Within r2SCAN+rVV10, hexagonal CdSe (10-10) (P6_3mc) (terminated by half a plane of Cd2Se2 over CdSe) is found to have a tensile surface stress averaged over directions of 0.3 N/m.
Ba3(BO3)P (P63/mmc) was studied in r²SCAN, where its formation energy equals -2.50 eV per atom.